Computed values

compound	case	theory	remark	stable charge across the gap of 4H-SiC [e]
an O vacancy near the interface of SiO2 on the polar faces of 4H-SiC	0.7 Å into the amorphous SiO2 from interface 2, the C face, (000-1), of 4H-SiC against SiO2	HISS	one site in one model; shallow levels aren't counted	0.00